DFT results

1. C6H20BGaO in P-1, triclinic: HSE theoretical smallest valence-to-conduction band separation at the same k-point 7.08 eV, theoretical Eg (with SOC) 7.05 eV